When the (210) surface of orthorhombic divanadium phosphide (V2P) (Pnma) is calculated with r2SCAN, the work function is 4.44 eV.

We ran r2SCAN on the (111) surface of tetragonal iron platinum (FePt) (I41/amd) and found that its work function is 4.70 eV.

We ran r2SCAN on the trigonal BaTb2Ir6 (0001) surface (P-3m1) and found that its work function is 2.19 eV.

We ran r2SCAN on the tetragonal Nb2Se (001) surface (P4/nmm) and found that its work function is 4.02 eV.

We ran r2SCAN on the tetragonal Pt5AlSi (001) surface (P4/mmm) and found that its work function is 5.06 eV.

We ran r2SCAN on the (0001) surface of Pd3Ga2Sn4 (P-3m1) and found that its work function is 4.33 eV.

We ran PBEsol on the rhombohedral Ba9Pd6O2 (0001) surface (R-3) and found that its work function is 2.08 eV.

We ran PBEsol on the (0001) surface of Cu3S2 (R-3m) and found that its work function is 5.56 eV.

We ran r2SCAN on the cubic Fe3ZnC (110) surface (Pm-3m) and found that its work function is 4.38 eV.

When the orthorhombic W2MnB4 (015) surface (Immm) is calculated with r2SCAN, the work function is 4.86 eV.

We ran r2SCAN+rVV10 on the trigonal La2Th (0001) surface (P-3m1) and found that its work function is 3.47 eV.

When the trigonal KSi2 (0001) surface (P-3m1) is calculated with r2SCAN, the work function is 1.67 eV.

When the orthorhombic LuNiSi2 (110) surface (Cmcm) (no spin) is calculated with r2SCAN, the work function is 3.52 eV.

We ran r2SCAN on the (0001) surface of TiNbO3 (R-3) and found that its work function is 3.77 eV.

When the monoclinic HfMo2O6 (10-1) surface (P21/c) is calculated with r2SCAN, the work function is 4.76 eV.

We ran r2SCAN on the hexagonal Ta4PtC3 (10-10) surface (P63/mmc) and found that its work function is 3.94 eV.

When the monoclinic Sr2Ca3LaCu2Zn4Si6 (001) surface (C2/m) is calculated with r2SCAN, the work function is 2.19 eV.

When the (112) surface of NiIr3Si2 (P-4m2) (no spin) is calculated with r2SCAN, the work function is 5.10 eV.

We ran r2SCAN on the monoclinic SrRu2O4 (201) surface (P21/m) and found that its work function is 2.97 eV.

We ran r2SCAN on the (10-10) surface of AlNb4N5 (P63/mmc) and found that its work function is 4.41 eV.

We ran r2SCAN on the cubic Fe3Pd (311) surface (Fm-3m) and found that its work function is 4.06 eV.

We ran r2SCAN on the orthorhombic Zr4N5 (100) surface (Cmcm) and found that its work function is 2.86 eV.

We ran r2SCAN on the (01-13) surface of trigonal tin ditelluride (SnTe2) (P-3m1) and found that its work function is 5.32 eV.

When the trigonal Li2PtAl2 (0001) surface (P-3m1) is calculated with r2SCAN, the work function is 2.59 eV.

We ran r2SCAN on the monoclinic PdIrO4 (10-1) surface (P2/m) and found that its work function is 6.89 eV.

We ran r2SCAN on the (111) surface of Ti3Ge (Cmcm) and found that its work function is 3.42 eV.

We ran r2SCAN+rVV10 on the hexagonal Ti4C3Sb2 (0001) surface (P63/mmc) and found that its work function is 4.63 eV.

When the rhombohedral Ti5Ge4N3 (01-12) surface (R-3m) is calculated with r2SCAN, the work function is 3.64 eV.

When the cubic NiZn3 (110) surface (Pm-3m) (no spin) is calculated with r2SCAN, the work function is 4.53 eV.

When the trigonal Al2TaS6 (0001) surface (P-31m) is calculated with r2SCAN+D4, the work function is 6.74 eV.

We ran r2SCAN on the orthorhombic Sc5Pt2In4 (210) surface (Pbam) and found that its work function is 3.87 eV.

When the rhombohedral ScTa2N2 (01-15) surface (R-3m) is calculated with r2SCAN, the work function is 3.22 eV.